Q: What does LAK on r2SCAN geometries give for an O atom (bonded to 2 In, 1 Ga and 1 Zn at 1.94 to 2.24 Å) in glassy InGaZnO4 (pristine, quenched model 1) (remark: such values missed their lab check; a learned potential made the glass)?
A: The oxygen-17 quadrupolar coupling C_Q is -1.63 MHz.

Q: What does LAK on r2SCAN geometries give for an O atom (of a hydroxyl; neighbours Zn at 1.94 Å (which has 4 O), Zn at 2.07 Å (4 O), In at 2.38 Å (6 O); H at 0.973 Å; 0.97 Å from the defect) at interstitial H (charge -1; as a hydroxyl; nearest metals In at 2.4 Å, Zn at 2.5 Å, Zn at 2.6 Å, Zn at 2.8 Å and Zn at 2.9 Å) in a-In-Zn-O (cation ratio In:Zn = 1:3) (remark: such values missed their lab check; a learned potential made the glass; it may ionize in a larger cell; metals trap two of the electrons, and in HSE06 such forms are almost never as stable as charge +1; includes a lasting rearrangement of the glass)?
A: The oxygen-17 quadrupolar coupling C_Q is -6.20 MHz and the η (EFG) is 0.40.

Q: What does HSE06 on r2SCAN geometries give for an O atom (bonded to 1 In and 2 Ga; 2.72 Å from the defect) at interstitial H (charge -1; as H on metal; nearest metals Ga at 1.5 Å, In at 2.3 Å, In at 2.5 Å, In at 3.3 Å and Ga at 3.4 Å) in a-In-Ga-O (cation ratio In:Ga = 3:1) (remark: such values missed their lab check; a learned potential made the glass; usually not the lowest form at this charge; includes a lasting rearrangement of the glass)?
A: The oxygen-17 quadrupolar coupling C_Q is 5.54 MHz.

Task: estimate the LAK on r2SCAN geometries result for an O atom (bonded to 2 In, 1 Ga and 1 Zn; 3.44 Å from the defect) at an O vacancy (charge 0; the missing O was bonded to 1 In, 1 Ga and 1 Zn; nearest metals Ga at 1.7 Å, In at 1.8 Å, Zn at 2.5 Å, Zn at 3.3 Å and Zn at 3.5 Å) in a-In–Ga–Zn–O with cation ratio In:Ga:Zn = 1:3:6 (remark: such values missed their lab check; a learned potential made the glass).
Answer: oxygen-17 quadrupolar coupling C_Q 5.31 MHz

Q: What does HSE06 on r2SCAN geometries give for an O atom (bonded to 1 Ga and 2 Zn; to 1 Ga and 3 Zn without the defect; 1.59 Å from the defect) at interstitial H (charge +1; as a hydroxyl; nearest metals Zn at 2.5 Å, In at 2.5 Å, Ga at 2.6 Å, Zn at 2.7 Å and Zn at 3.0 Å) in a-In–Ga–Zn–O with cation ratio In:Ga:Zn = 5:1:6 (remark: such values missed their lab check; a learned potential made the glass; includes a lasting rearrangement of the glass)?
A: The oxygen-17 quadrupolar coupling C_Q is 2.72 MHz.

Task: estimate the r²SCAN result for an O atom (bonded to 1 In, 2 Ga and 1 Zn at 2.01 to 2.15 Å) in amorphous In-Ga-Zn oxide (In:Ga:Zn = 3:1:2) (defect-free, quenched sample 3) (remark: such values missed their lab check; a learned potential made the glass).
Answer: oxygen-17 quadrupolar coupling C_Q -2.77 MHz and η (EFG) 0.76